We ran HSE06 on r2SCAN geometries on a Zn atom (bonded to 4 O and 1 H; to 4 O without the defect; 2.18 Å from the defect) at interstitial H (charge -1; as H on metal; nearest metals In at 1.9 Å, In at 2.0 Å, Zn at 2.2 Å, Ga at 3.2 Å and Zn at 3.3 Å) in InGaZnO₄ in a low-density amorphous state at 5.53 g/cm³ (remark: such values missed their lab check; a learned potential made the glass; usually not the lowest form at this charge) and found that its QCC C_Q for Zn-67 is -17.4 MHz.